Computed values

Calculations on trigonal ordered Mg<sub>0.2</sub>Zn<sub>0.8</sub>Se [P3m1] with HSE yield a lattice thermal conductivity along the a axis at 300 K from the Boltzmann transport equation with HSE06 of 13.47 W/(m·K), a b-axis lattice thermal conductivity at 300 K (HSE06, phonon BTE) of 13.47 W/(m·K), a c-axis κ<sub>l</sub> at T = 300 K obtained by solving the BTE at the HSE06 level of 8.60 W/(m·K), a phonon mean free path at which the normalized cumulative κ<sub>L</sub> reaches 0.5 (BTE with HSE06, T = 300 K) of 78.9 nm, an isotopically pure mean κ<sub>L</sub> at 300 K (HSE06, BTE) of 12.55 W/(m·K) and a relative contribution of four-phonon processes to the scattering of heat-carrying modes at 300 K, from the Boltzmann transport equation with HSE06 of 14.5 %. With HSE, we obtain for rhombohedral ErAl<sub>3</sub>Ge<sub>3</sub> [R-3] (remark: without scattering by electrons; metallic, and in good metals electrons carry most of the heat; the lattice part leaves out scattering by electrons, so may be too high) a lattice thermal conductivity along the a axis at 300 K from the Boltzmann transport equation with HSE06 of 4.62 W/(m·K), a b-axis lattice thermal conductivity at 300 K (HSE06, phonon BTE) of 4.62 W/(m·K), a c-axis κ<sub>l</sub> at T = 300 K obtained by solving the BTE at the HSE06 level of 3.92 W/(m·K), an isotopically pure mean κ<sub>L</sub> at 300 K (HSE06, BTE) of 4.46 W/(m·K) and a κ<sub>L</sub> along the highest-κ<sub>L</sub> direction (BTE, HSE06, 300 K) of 4.62 W/(m·K). Calculations on MgAlO(BO3) [Ccc2] with HSE yield a lattice thermal conductivity along the a axis at 300 K from the Boltzmann transport equation with HSE06 of 1.73 W/(m·K), a b-axis lattice thermal conductivity at 300 K (HSE06, phonon BTE) of 1.64 W/(m·K), a c-axis κ<sub>l</sub> at T = 300 K obtained by solving the BTE at the HSE06 level of 1.76 W/(m·K), a phonon mean free path at which the normalized cumulative κ<sub>L</sub> reaches 0.5 (BTE with HSE06, T = 300 K) of 2.0 nm, an isotopically pure mean κ<sub>L</sub> at 300 K (HSE06, BTE) of 1.73 W/(m·K) and a relative contribution of four-phonon processes to the scattering of heat-carrying modes at 300 K, from the Boltzmann transport equation with HSE06 of 21.7 %. With HSE, we obtain for CuAu-ordered In<sub>0.5</sub>Al<sub>0.5</sub>As a lattice thermal conductivity along the a axis at 300 K from the Boltzmann transport equation with HSE06 of 28.59 W/(m·K), a b-axis lattice thermal conductivity at 300 K (HSE06, phonon BTE) of 28.59 W/(m·K), a c-axis κ<sub>l</sub> at T = 300 K obtained by solving the BTE at the HSE06 level of 21.27 W/(m·K), a phonon mean free path at which the normalized cumulative κ<sub>L</sub> reaches 0.5 (BTE with HSE06, T = 300 K) of 220.5 nm, an isotopically pure mean κ<sub>L</sub> at 300 K (HSE06, BTE) of 26.22 W/(m·K) and a relative contribution of four-phonon processes to the scattering of heat-carrying modes at 300 K, from the Boltzmann transport equation with HSE06 of 13.0 %. With HSE, we obtain for orthorhombic ordered CdSn<sub>0.5</sub>Si<sub>0.5</sub>N<sub>2</sub> [Pmn2<sub>1</sub>] a lattice thermal conductivity along the a axis at 300 K from the Boltzmann transport equation with HSE06 of 25.09 W/(m·K), a b-axis lattice thermal conductivity at 300 K (HSE06, phonon BTE) of 19.54 W/(m·K), a c-axis κ<sub>l</sub> at T = 300 K obtained by solving the BTE at the HSE06 level of 23.49 W/(m·K), a phonon mean free path at which the normalized cumulative κ<sub>L</sub> reaches 0.5 (BTE with HSE06, T = 300 K) of 264.6 nm, an isotopically pure mean κ<sub>L</sub> at 300 K (HSE06, BTE) of 24.03 W/(m·K) and a relative contribution of four-phonon processes to the scattering of heat-carrying modes at 300 K, from the Boltzmann transport equation with HSE06 of 4.3 %. Calculations on rhombohedral Ca<sub>2</sub>Hf<sub>7</sub>O<sub>16</sub> [R-3] with HSE yield a lattice thermal conductivity along the a axis at 300 K from the Boltzmann transport equation with HSE06 of 4.50 W/(m·K), a b-axis lattice thermal conductivity at 300 K (HSE06, phonon BTE) of 4.50 W/(m·K), a c-axis κ<sub>l</sub> at T = 300 K obtained by solving the BTE at the HSE06 level of 4.27 W/(m·K), a phonon mean free path at which the normalized cumulative κ<sub>L</sub> reaches 0.5 (BTE with HSE06, T = 300 K) of 37.2 nm, an isotopically pure mean κ<sub>L</sub> at 300 K (HSE06, BTE) of 4.43 W/(m·K) and a relative contribution of four-phonon processes to the scattering of heat-carrying modes at 300 K, from the Boltzmann transport equation with HSE06 of 4.6 %. Calculations on rhombohedral AuScSe<sub>2</sub> [R-3m] with HSE yield a lattice thermal conductivity along the a axis at 300 K from the Boltzmann transport equation with HSE06 of 4.33 W/(m·K), a b-axis lattice thermal conductivity at 300 K (HSE06, phonon BTE) of 4.33 W/(m·K), a c-axis κ<sub>l</sub> at T = 300 K obtained by solving the BTE at the HSE06 level of 7.33 W/(m·K), a phonon mean free path at which the normalized cumulative κ<sub>L</sub> reaches 0.5 (BTE with HSE06, T = 300 K) of 41.6 nm, an isotopically pure mean κ<sub>L</sub> at 300 K (HSE06, BTE) of 5.36 W/(m·K) and a relative contribution of four-phonon processes to the scattering of heat-carrying modes at 300 K, from the Boltzmann transport equation with HSE06 of 12.5 %. Calculations on monoclinic BaCaCrF<sub>7</sub> [P2<sub>1</sub>/c] with HSE (remark: without scattering by spins) yield a lattice thermal conductivity along the a axis at 300 K from the Boltzmann transport equation with HSE06 of 0.87 W/(m·K), a b-axis lattice thermal conductivity at 300 K (HSE06, phonon BTE) of 0.99 W/(m·K), a c-axis κ<sub>l</sub> at T = 300 K obtained by solving the BTE at the HSE06 level of 1.06 W/(m·K), an isotopically pure mean κ<sub>L</sub> at 300 K (HSE06, BTE) of 0.97 W/(m·K) and a κ<sub>L</sub> along the highest-κ<sub>L</sub> direction (BTE, HSE06, 300 K) of 1.08 W/(m·K).